At the r2SCAN level, tetragonal Ti2Ta3Mo4 (I4/mmm) shows a calculated density of 11.48 g/cm^3, a formation energy ΔE_cp relative to the most competing phases of 72 meV per atom, a cohesive energy E_c of 6.29 eV/atom and a total DOS at the Fermi energy of 1.31 per eV per atom. According to r2SCAN+rVV10, monoclinic Sc3NiSi3 (C2/m) has a G of 79 GPa and a Young's modulus E of 194 GPa. According to r2SCANh, ThNiSn (F-43m) has a calculated bandgap energy of 0.79 eV. According to r2SCAN, tetragonal Ti4ZnAl11 (P4/mmm) has an enthalpy of formation of -0.41 eV/atom. According to r2SCAN+rVV10, orthorhombic CdVO3Cl (Pnma) has a total magnetic moment per atom of 0.00 μB per atom. According to r2SCAN, a tetragonal Zr4TiSiSb2(100) slab (I4/mcm) has a vacuum work function of 3.99 eV. At the r2SCAN level, a hexagonal Sc4GeN3(10-10) slab (P63/mmc) (remark: on (10−10), next to Ge and Sc) shows an E_a(H2* dissociation, r2SCAN) of 0.26 eV, a ΔE‡_diss from H2(g) (r²SCAN) of 0.11 eV, a r2SCAN dissociative adsorption energy of H2 (adjacent fragments) of -0.01 eV and a r2SCAN transition-state energy for H2 dissociation of 0.11 eV. At the r2SCAN level, a neutral vacancy on the oxygen sublattice in trigonal Ti2SnO6 (P-31m) shows a change in total supercell magnetisation on introducing a vacancy of 0.00 μB. According to r2SCAN+U, monoclinic Ga2V3O8 (C2/c) (remark: the magnetic order is undecided) has a total magnetic moment per atom of 0.08 μB per atom. At the HSE06 level, MgCd2SeS2 (Cc) shows a calculated direct gap E_g^dir of 2.71 eV. At the r2SCAN level, orthorhombic Tb2Ir2Cu (Immm) (remark: 4f levels left out) shows a calculated bandgap energy of 0.00 eV. According to r2SCAN, Li4YAs2 (R-3m) has an enthalpy of formation of -0.96 eV/atom. At the r2SCAN level, a neon interstitial defect in monoclinic Ta5Rh (C2/m) shows a binding energy of a single interstitial Ne atom of -7.48 eV, a ΔV on adding one Ne atom of 17.0 Å^3 and a Ne-induced change in net cell magnetic moment (one atom added) of 0.00 μB. At the r2SCAN level, KCu4Se3 (P4/mmm) shows a total magnetic moment per atom of 0.00 μB per atom. At the r2SCAN level, monoclinic PbGe4O9 (C2) shows a total magnetic moment per atom of 0.00 μB per atom. At the r2SCAN level, orthorhombic Hf3AlN (Cmcm) shows an enthalpy of formation of -1.07 eV/atom.